Sr2AuRhO6 (C2/m, no. 12) by r2SCAN shifted to the HSE06 gap -> computed onset energy in excess of the band gap E_g 0.11 eV, threshold energy for direct absorption of 10 per micrometer 2.72 eV, absorption coefficient at 589 nm from direct transitions 3.8 per μm, ideal solar conversion efficiency of a 0.5 micron thick PV cell without phonon-assisted absorption 25.7 %
BiSeI (P21/m) by r2SCAN+rVV10 shifted to the HSE06 gap -> computed onset energy in excess of the band gap E_g 0.37 eV, threshold energy for direct absorption of 10 per micrometer 2.72 eV, absorption coefficient at 589 nm from direct transitions 0.22 per μm, ideal solar conversion efficiency of a 0.5 micron thick PV cell without phonon-assisted absorption 15.0 %